Calculated properties

When TiCo3B (Pm-3m) is calculated with r2SCAN, the volume is 10.5 Å³/atom.
When AuNb3 (P4/mmm) is calculated with PBEsol (remark: without LO-TO splitting), the highest zone-center phonon is 239 cm-1.
We ran vdW-DF-cx on NbAu4 (I4/m) (-0.8% uniaxial strain along [001]) and found that its volume is 17.2 Å³/atom.
We ran PET-OMat-S (machine-learned potential) on AgAuGa2Se4 (I-4) and found that its volume is 25.7 Å³/atom.
When AlCaHfPt2 (I-4m2) is calculated with PET-OMAD-S (machine-learned potential), the shear modulus (Hill average) is 25.40 GPa, the Young's modulus (Hill average) is 70.81 GPa, the elastic constant C11 is 122.3 GPa, the elastic constant C12 is 104.5 GPa, the elastic constant C13 is 92.63 GPa and the elastic constant C33 is 189.7 GPa.
We ran HSE06 on NiSi3Ta8 (P422) and found that its formation energy is -0.60 eV/atom.
When HfZrO4 (HZO) (I-4m2) is calculated with HSE06, the calculated smallest direct gap is 5.954 eV.
When C4MoNbTa2 (Pmmm) is calculated with PET-OMAD-S (machine-learned potential), the formation energy is -0.47 eV/atom.
We ran PBEsol on Al2HfPd4Ti (P-6m2) and found that its density of states within about 0.2 eV of the Fermi level is 0.665 states/eV per atom, its shear modulus (Hill average) is 49.63 GPa, its Young's modulus (Hill average) is 135.4 GPa, its elastic constant C11 is 253.3 GPa, its elastic constant C12 is 132.2 GPa and its elastic constant C13 is 112.6 GPa.
We ran LDA on NaN3 (sodium azide) (R-3m) and found that its formation energy is -0.32 eV/atom. Measurements on it find a formation enthalpy of 5.19 kcal/mol (298 K).
We ran PBEsol on KRbTl2O2 (Cm) (-0.8% biaxial strain in the (010) plane) and found that its energy relative to the unstrained cell is 0.468 meV/atom and its mean in-plane stress, positive in tension is -0.393 GPa.
When Ag4BrCl3 (Amm2) is calculated with r2SCAN, the calculated smallest direct gap is 1.478 eV.
We ran r2SCAN on CuAu-type copper indium diselenide (+3% isotropic strain within the (001) plane) and found that its lattice constant a is 4.250 Å, its lattice constant c is 5.548 Å, its density is 5.572 g/cm³, its mean distance to the nearest neighbour is 2.494 Å, its shortest distance from Se to its first shell of neighbours is 2.446 Å and its longest distance from Se to its first shell of neighbours is 2.638 Å. In experiments on unstrained CuInSe2 (chalcopyrite, I-42d), the density is 5.65 g/cm³.
We ran SevenNet-l3i5 (machine-learned potential) on CuIn3S2Sb2 (P-4m2) (remark: without LO-TO splitting) and found that its highest zone-center phonon is 247 cm-1.
When Hg2P4SiSn (I-4) is calculated with N12, the lowest optical phonon at the zone centre (negative if imaginary) is 43.26 cm⁻¹.
We ran r2SCAN on Mg2Se3Te2Zn3 (Cm) and found that its mean electronic relative permittivity is 5.941 and its long-wavelength refractive index (mean over directions) is 2.438.
We ran SevenNet-0 (machine-learned potential) on AgAlY (P-62m) and found that its lowest optical phonon at the zone centre (negative if imaginary) is 66.46 cm⁻¹.
When BeMg3S2Se2 (R3m) is calculated with PET-OMAD-S (machine-learned potential), the formation energy is -1.18 eV/atom.
We ran r2SCAN on LaMnO6Sb (P312) (-3% isotropic strain within the (10-10) plane) and found that its calculated band gap is 2.60 eV.
We ran PBEsol on GaGd3O (Pm-3m) (-3.6% strain along [001], no Poisson relaxation) (remark: not the ground state) and found that its density of states within about 0.2 eV of the Fermi level is 0.906 states/eV per atom, its spin polarisation near the Fermi level is -47.08 %, its largest spin moment on one atom is 6.894 μB, its energy relative to the unstrained cell is 16.25 meV/atom and its uniaxial stress, positive in tension is -7.466 GPa.
We ran SevenNet-l3i5 (machine-learned potential) on AgB2CNiY (I-4m2) (remark: without LO-TO splitting) and found that its highest zone-center phonon is 1400 cm-1.
We ran HSE06 on Au3Ti (Fmmm) and found that its calculated band gap is 0.00 eV.
We ran r²SCAN+rVV10 on YC8 (P6/mmm) and found that its formation energy is -0.07 eV/atom.
We ran HSE06 on Cd3In2O6 (R3m) and found that its formation energy is -1.26 eV/atom.
We ran HSE06 on HfZrRu2As2 (P-4m2) and found that its formation energy is -0.70 eV/atom.
When AlAs4Ga2In (I-4) is calculated with PBEsol, the elastic constant C33 is 98.61 GPa, the elastic constant C44 is 47.94 GPa, the Poisson's ratio (Hill average) is 0.264, the Vickers hardness (empirical estimate) is 5.601 GPa, the longitudinal speed of sound in a polycrystal is 4.802 km/s and the transverse speed of sound in a polycrystal is 2.718 km/s.
We ran PBEsol on BeFH (I212121) (-3% biaxial strain parallel to (100), zero out-of-plane strain) and found that its energy relative to the unstrained cell is 3.784 meV/atom and its mean in-plane stress, positive in tension is -2.001 GPa.
We ran r2SCAN on Ga3Ru2Y (P6/mmm) and found that its formation energy is -0.48 eV/atom.
We ran r2SCAN on C5GeSi5Sn (P3m1) (P = 10 GPa) (remark: without LO-TO splitting) and found that its highest zone-center phonon is 933 cm-1.
We ran SCAN on Cd2FN (I41/amd) (remark: doubtful: it includes the strain energy of another functional's geometry) and found that its formation energy is -0.66 eV/atom.
We ran HISS+SOC on SnSi2CGe2 (P3m1) and found that its calculated band gap is 0.26 eV.
When InGaB2Sb4 (Amm2) is calculated with PET-MAD-S 1.6 (machine-learned potential), the volume is 24.4 Å³/atom.